## ordered GaP0.5As0.5 (P3m1, trigonal)
PBEsol results
minimum optical phonon frequency ω_min at the Γ point (imaginary modes negative): 50.50 cm⁻¹

## CdPbSnTe3 (Imm2, orthorhombic)
PET-OMat-S (machine-learned potential) results
minimum optical phonon frequency ω_min at the Γ point (imaginary modes negative): -39.79 cm⁻¹

## LiNa2AgO2 (I4/mmm)
PBEsol results
minimum optical phonon frequency ω_min at the Γ point (imaginary modes negative): 142.4 cm⁻¹

## AgF7In2 (R-3m, rhombohedral)
SevenNet-0 (machine-learned potential) results
minimum optical phonon frequency ω_min at the Γ point (imaginary modes negative): 43.90 cm⁻¹

## CoLaSb (I4_1md, tetragonal)
HSE06 results
remark: doubtful: it relaxed to a cell whose proportions differ from the given one's by over 8%
minimum optical phonon frequency ω_min at the Γ point (imaginary modes negative): 50.29 cm⁻¹

## C2H8ClNOPb (P-1, triclinic)
rVV10 results
minimum optical phonon frequency ω_min at the Γ point (imaginary modes negative): 26.07 cm⁻¹

## tetrafluorobenzene (P2_1/c, monoclinic), at 4 GPa
r2SCAN+D3(BJ) results
minimum optical phonon frequency ω_min at the Γ point (imaginary modes negative): 58.19 cm⁻¹

## BePb3S4 (P-43m, cubic)
vdW-DF2 results
minimum optical phonon frequency ω_min at the Γ point (imaginary modes negative): 34.09 cm⁻¹